DFT results

DFT (r2SCAN) gives a C_O-Si_Hf pair in m-HfO2 (charge -2, on the O site with 4 Hf at 2.14 to 2.25 Å) (remark: such values missed their lab check, which had only other elements; the frozen core may make Hf's shifts 10 to 20% too large) an initial-state Hf 4f core-level binding energy shift relative to the pristine crystal for an atom 2.8 Å from the defect center of -1.01 eV, an initial-state Hf 4f BE shift vs. pristine bulk (one atom at 2.9 Å from the defect center, lower-valued of 2 distinct environments there) of -1.01 eV, an initial-state Hf 4f core-level binding energy shift relative to the pristine crystal for an atom 2.9 Å from the defect center (higher value of 2 inequivalent site types at that distance) of -0.66 eV, an initial-state Hf 4f core-level binding energy shift relative to the pristine crystal for an atom 3.8 Å from the defect center of -0.03 eV, an initial-state Hf 4f BE shift vs. pristine bulk (one atom at 3.9 Å from the defect center, lower-valued of 2 distinct environments there) of -0.70 eV and an initial-state Hf 4f core-level binding energy shift relative to the pristine crystal for an atom 3.9 Å from the defect center (higher value of 2 inequivalent site types at that distance) of -0.64 eV.
DD-PBE0 gives a V_O+2H complex in a-InGaZnO4 (remark: a learned potential made the glass; not checked against measurements; some of its traps are shallow in r2SCAN, and may ionise in a larger cell) a transition energy E(+2/0), standard deviation over sites of 0.23 eV and a site-to-site variation (standard deviation) of the +2/0 level, after any energetically favorable hop at each charge of 0.27 eV.
HSE06 (relaxed in HSE06) predicts that N on O's site in amorphous In-Ga-Zn oxide (In:Ga:Zn = 5:1:3) (at an O site originally bonded to Zn at 1.90 Å, Zn at 2.10 Å, In at 2.11 Å, In at 2.15 Å) (remark: a learned potential made the glass; not checked against measurements, and a related check on crystals missed; the RPA puts such levels lower in energy; one site in one model) has a (1-/1+) charge transition level below the CBM of 0.62 eV.
PBEsol on rescaled r2SCAN geometries gives O trapped at a vacancy of Ti in TiSi (Pnma) (O next to 1 Si and 2 Ti) (remark: not checked against measurements) an interstitial O–vacancy binding energy without zero-point correction (positive = attractive) of 1.00 eV and a vacancy trap binding energy for the oxygen interstitial (attraction positive, r2SCAN ZPVE included) of 1.01 eV.
rev-vdW-DF2 gives the reaction Ru(dmpd)2(g) + 3/2 CH3OH(g) → Ru(s) + 7 C2H4(g) + 3/2 CO(g) (dmpd: 2,4-dimethylpentadienyl) (remark: this method missed its lab check, putting depositions too far uphill) a ZPE-uncorrected reaction energy (electronic energies only) of 4.81 eV, a reaction free energy at 200 °C with each gas at 1 bar of -0.53 eV, a reaction free energy at 300 °C with each gas at 1 bar of -1.52 eV and a reaction free energy at 400 °C with each gas at 1 bar of -2.51 eV.
a collision-limit estimate on r2SCAN-D4//PBE0-D3(BJ) predicts that the gas-phase reaction MoO → Mo + O (remark: not checked against measurements) has a log10(k∞,max/s⁻¹) at 200 °C of -41.6, a log10(k∞,max/s⁻¹) at 300 °C of -31.7 and a log10(k∞,max/s⁻¹) at 400 °C of -24.7.
DFT (PBEsol) gives the hcp Ru(0001) / Y-terminated C15 Al2Y(111) junction (listed from the bottom up, matched at 4:1 surface cells, strained by up to 1.3%, close-packed rows parallel) (remark: the same calculation in r2SCAN missed its lab check; an idealized interface) a Wad of the Ru/Al2Y interface with Ru below of 4.17 J/m^2.
ωB97X-D3(BJ) gives the prereactive complex in the gas-phase abstraction reaction of InF3 with CH3 forming InF2 and CH3F (doublet) a distance between the In and F atoms whose bond is broken in the reaction of 1.94 Å, an indium-fluorine bond order from Mayer analysis for the bond that the reaction breaks of 0.86, a d(C–F) for the bond formed by the reaction of 3.31 Å and a C-F MBO (bond formed on reaction) of 0.00.
DFT (r2SCAN) gives F on O's site in amorphous Ga-Zn oxide (Ga:Zn = 1:1) (charge -1, as a fluoride ion, with two electrons trapped near it, with F bonded to Ga at 1.90 Å, Zn at 2.01 Å) (remark: a learned potential made the glass) a wavenumber of the highest harmonic normal mode of the defect in a frozen host of 456 cm^-1 and a Bader charge of that F of -0.80 e.
r2SCAN ΔSCF gives a C_i center in wurtzite AlN (No. 186) (charge +4, atom: Al with 4 N at 1.79 to 1.96 Å and 1 C at 2.20 Å, 2.2 Å from the defect) (remark: such values missed their lab check, which had only other elements) a ΔEB(Al 2p) relative to the perfect crystal of 2.67 eV, an initial-state contribution to the Al 2p core-level shift relative to the perfect crystal of 2.67 eV and a final-state contribution to the Al 2p core-level shift relative to the perfect crystal of 0.00 eV.
r2SCAN-D4//ωB97X-D3(BJ) gives gaseous GaMe2F (name: fluorodimethylgallium) (remark: not checked against measurements) an adiabatic ionisation energy of 9.34 eV, an adiabatic EA of 0.29 eV and a vertical detachment energy of the anion of 1.21 eV.
r2SCAN+rVV10 predicts that a free-standing (100) film of 6 cation layers cut from monoclinic (P21/c) ZrO2 (1×2 cell, bare) (remark: not checked against measurements) has a surface energy (mean of both faces) of 1.95 J/m^2, an energy with respect to the bulk monoclinic (P21/c) phase of 562.1 meV per cation and a magnitude of the vacuum-level step across the film of 0.00 eV.
r2SCAN with a full core hole predicts that an O atom (of a hydroxyl; neighbours Zn at 2.00 Å (which has 4 O), Zn at 2.03 Å (4 O), Zn at 2.08 Å (6 O); H at 1.002 Å; 1.0 Å from the defect) at interstitial H (charge +1; as a hydroxyl; nearest metals Zn at 2.4 Å, Zn at 2.4 Å, Zn at 2.5 Å, Zn at 2.7 Å and Zn at 2.8 Å) in amorphous In-Ga-Zn oxide (In:Ga:Zn = 1:1:4) (1 eV broadening, energy scale calibrated to ZnO's measured peak) (remark: not checked against measurements; a learned potential made the glass) has an O K-edge XANES peak height (absolute cross section, peak 1 of 2) of 1.72 Mb and a σ_peak (O K-edge, 2nd of 2 peaks) of 0.39 Mb.
optB88-vdW//rev-vdW-DF2 gives the reaction NbH2Cp2* → NbH2(Cp)* + (Cp)* on Si-terminated NbSi2(10-12) (remark: this method puts whole depositions too far uphill; the surface itself rearranges) a reaction energy at infinite separation of the adsorbed species of -0.84 eV.
hybrid DFT (HSE06) predicts that Tl (No. 229) (r2SCAN structure) (remark: the lattice has imaginary phonons at 295 K in one or more functionals) has a ρ₀λ product (constant mean free path approximation) of 9.49 ×10⁻¹⁶ Ω m².
rev-vdW-DF2 gives gaseous Mn(C5H4tBu)2 (from the crystal with space group P21/c, 2 formula units per primitive cell) a net dipole moment of 0.50 D and a mean Mn–C bond distance of 2.109 Å.
RPBE//rev-vdW-DF2 gives Rh(C2H4)2Cp adsorbed on Rh(111) precovered with 3.8 NH per nm² (1.57 nm² cell) (remark: the same calculation in rev-vdW-DF2 missed its lab check on clean surfaces) a formation energy (against Rh(C2H4)2Cp(g)) of 0.79 eV and a ΔE_ads relative to the clean surface (positive = weaker adsorption) of 0.52 eV.
r2SCAN-D4//PBE0-D3(BJ) predicts that the gas-phase reaction In(acac)3 + HF → InF(acac)2 + Hacac (acac: acetylacetonato) (remark: not checked against measurements) has a 298 K reaction enthalpy of 34.9 kJ mol⁻¹.
rev-vdW-DF2//r2SCAN+rVV10 gives the reaction Al(py)* + 3 F* → AlF3(py)(g) (py = pyridine) at the added Al atom (originally bonded to 5 F) on α-AlF3 (01-12) surface with one additional AlF3 unit on it (1.92 nm² cell) (remark: not checked against measurements; a state may be metastable) an E_des of the etch product of 2.23 eV.
r2SCAN on r2SCAN+rVV10 geometries predicts that W in place of Ti at the 180° domain wall on (100) in tetragonal PbTiO3 (with a and b clamped to SrTiO3, charge +2, defect at (0.5, 0.5, 0.5) of the non-polar parent's cell, one defect per 65 Å² of wall, wall moving held flat) (remark: not checked against measurements; uncorrected for its images' field, which can attract the wall) has a barrier to the wall stepping through the defect in the more favourable direction of 0.401 eV, a migration barrier for the domain-wall step through the defect, harder direction of 0.402 eV, an overall DW propagation barrier across the defect site (easier direction) of 0.403 eV and a maximum cumulative energy rise as the domain wall passes the defect, harder direction of 0.404 eV.
PBEsol ΔSCF on r2SCAN+rVV10 geometries gives a surface O atom (bonded to H and Si, and to Al of the adsorbate; level with the adsorbate-free surface's top heavy atom) beside the adsorbed product of the step O-AlMe(OiPr)* + H → O-Al(OiPr)* + CH4 (earlier: AlMe2(OiPr) monomer binds at O-H and loses Me as CH4) on OH-terminated α-cristobalite SiO2(101) bearing 4.9 single Si–OH groups per square nanometer (coverage 0.61 per nm²) (remark: its lab check passed, but had no case like this; the product may have lower forms) an O 1s binding energy (referenced to the vacuum level of the adsorbate-free surface, calibrated to one measured line) of 539.74 eV and an O 1s relative binding energy (substrate line set to zero) of 1.80 eV.
DFT (r2SCAN) gives an O atom (bonded to 2 Ga and 2 Zn; 2.77 Å from the defect) at interstitial H (charge -1; as H on metal; nearest metals Zn at 1.6 Å, Ga at 2.2 Å, Zn at 2.7 Å, Ga at 2.9 Å and In at 3.0 Å) in amorphous phase of In-Ga-Zn-O with 1:3:2 cation stoichiometry (remark: not checked against measurements; a learned potential made the glass; usually not the lowest form at this charge; without the cell's charged background, about 0.2 eV higher per unit of positive charge; with the core hole its sign may differ) an O 1s binding energy shift in the initial-state approximation, relative to the O mean in the pristine film of -0.22 eV and an initial-state O 1s core-level binding energy shift relative to the same atom in the defect-free structure of -0.14 eV.
ωB97M-V without VV10//ωB97X-D3(BJ) predicts that gaseous Zr(CF3)Cl3 (name: trichloro(trifluoromethyl)zirconium) has a magnitude of the dipole moment of 1.99 D.
DD-PBE0 predicts that interstitial H in amorphous In-Zn oxide (In:Zn = 2:1) (168-atom sample no. 6) (remark: a learned potential made the glass; the activation energy is too high, to judge by measurements) has an Em (long-range, from the deepest site), q = +1 of 1.11 eV.